Computed values

MACE-MPA-0 (machine-learned potential) gives MgIr2N6 (Cmmm) a frequency of the lowest Γ-point optical mode (negative values denote imaginary frequencies) of -135.3 cm⁻¹. r²SCAN predicts that trigonal As1 Bi1 Ca1 O6 (P312) has an electron band mass of 0.45 m_0. r2SCAN+D3(BJ) gives monoclinic C$_{2}$H$_{7}$NS (Cc) (at 3 GPa) (remark: doubtful: two programs disagree under rVV10) an electron band mass of 1.17 m_0. GGA-PBEsol predicts that orthorhombic Ag2 Co1 Ge1 Se4 (Pmn2$_{1}$) (remark: not the ground state) has an atomic volume of 23.3 Å³ per atom. r²SCAN gives hexagonal N5 Nb2 Ta2 V1 (P-6m2) (+3% biaxial strain in the (0001) plane) an atomic volume of 11.0 Å³ per atom. r²SCAN gives Ti2CrCoPt2Al2 (Pmmm) (remark: doubtful) a magnetization M of 0.13 Bohr magnetons per atom. DFT-LDA predicts that Cd2ZnS2Se (I4mm) has a mean density of states in a window of roughly ±0.2 eV centred on E$_{F}$ of 0.189 states/eV per atom. revM06 predicts that BaSrTl4S4 (P2/m) has a calculated energy gap of 3.33 eV. DFT-LDA predicts that cubic Cr4 Mo1 Zn1 (F-43m) has a heat of formation of 0.09 eV per atom. HSE predicts that cubic potassium manganese chloride (KMnCl$_{3}$) (Pm-3m) (-3% biaxial strain in the (111) plane) has an electron band mass of 0.37 m_0. HSE06+D3 predicts that GaAlS3 (Cmc21) (-1.5% biaxial strain in the (010) plane) has a distance from aluminum to the furthest atom in its first coordination sphere of 2.460 Å and a strain perpendicular to the (010) plane of 0.993 %. DFT-LDA gives trigonal Al3 Co4 Nb2 (P-3m1) a mean density of states in a window of roughly ±0.2 eV centred on E$_{F}$ of 0.941 states/eV per atom, a degree of spin polarisation around E$_{F}$ of -3.43 % and a maximum spin magnetic moment on a single atom of 0.512 μB. GGA-PBEsol gives orthorhombic Br1 Cl2 Li2 Rb1 (Immm) an atomic volume of 23.8 Å³ per atom. DD-PBE0 gives rhombohedral As1 B2 P1 (R3m) (-2.4% biaxial strain in the (10-10) plane) a calculated energy gap of 1.33 eV. WC predicts that cubic Mn2 Ru1 Sn1 (F-43m) (spins up-up-down-down) has a mean density of states in a window of roughly ±0.4 eV centred on E$_{F}$ of 1.112 states/eV per atom, a maximum spin magnetic moment on a single atom of 3.308 μB and an energy difference ΔE with respect to the FM-initialised solution of -48.95 meV per Mn atom. SevenNet-l3i5+D3(BJ) (machine-learned potential) gives cubic carbon disulphide (CS$_{2}$) (Pa-3) (+0.8% biaxial strain in the (001) plane) an energy relative to the unstrained structure of 0.036 meV per atom and a ⟨σ$_{∥}$⟩ (tension positive) of 0.028 GPa.